Computed values

PBEsol predicts that Ag2 Al1 La1 O4 (C2/m) (P = 10 GPa) has an atomic volume of 13.5 Å³/atom.
PBEsol gives Hg2 S1 Te2 Zn1 (P3m1) a wavenumber of the lowest-lying optical phonon at the Brillouin zone centre (negative if imaginary) of 18.29 cm-1.
LDA gives Ba1 Ca1 Cl2 F2 (P4mm) (uniaxial strain ε = -0.8% along [001]) a lattice constant a of 4.051 angstrom, a lattice parameter c of 6.832 angstrom, a mass density of 4.241 g/cm^3, a mean NN distance of 2.586 angstrom, a min. F–1NN distance of 2.352 angstrom and a largest F–ligand distance in the first coordination shell of 2.992 angstrom.
PBEsol predicts that vanadium dioxide (I4/mmm) (under biaxial strain of +1% in the (100) plane) has a magnetic moment per atom of 0.32 μB/atom.
Stillinger-Weber (force field) gives Cd4SSe2Te (P3m1) (+0.5% biaxial strain in the (0001) plane) an atomic volume of 28.6 Å³/atom.
PBE gives Nb1 O8 Ru1 W2 (Cmmm) (P = 3 GPa) (remark: doubtful) a N(E) within ~0.4 eV of EF of 0.332 states/eV per atom.
PBE gives MnGe3SSe3 (R3m) a magnetic moment per atom of 0.62 μB/atom.
PBE gives Fe3 Na3 O8 Pd1 (R-3m) (remark: not the ground state; doubtful: the cells may be in different spin or electronic states, so their differences needn't come from the stated change) a ΔHf of -1.37 eV atom⁻¹.
PBE gives Ag1 Mg2 Pd1 (P4/mmm) an atomic volume of 17.4 Å³/atom.
PBE predicts that ScFeSi (Pnma) has a magnetic moment per atom of 0.01 μB/atom.
r2SCAN gives Al8 Mo1 Ti3 (Amm2) a largest Ti–ligand distance in the first coordination shell of 3.067 angstrom.
rVV10 predicts that WMo3S8 (P-6m2) has an elastic tensor component C13 of 13.00 GPa, an elastic tensor component C33 of 56.85 GPa, an elastic tensor component C44 of 13.90 GPa and a Voigt-Reuss-Hill Poisson ratio ν_VRH of 0.240.
r2SCAN predicts that CoPtAl2 (P4/mmm) (+2% biaxial strain in the (001) plane, other dimensions held) has a magnetic moment per atom of 0.22 μB/atom.
PBEsol predicts that Cd3TeO6 (P21/c) (remark: doubtful) has a hole conductivity effective mass (directional harmonic mean) of 1.634 m0.
In the lab, GaInO3 (β-Ga2O3 type, C2/m) shows a band gap of 3.3 eV (approximate). PBEsol0 gives GaInO3 (R32) a calculated VBM–CBM gap of 3.93 eV.
HSEsol predicts that Cr1 N2 Zr1 (P-3m1) (remark: not the ground state) has a maximum local spin moment of 2.367 μ_B.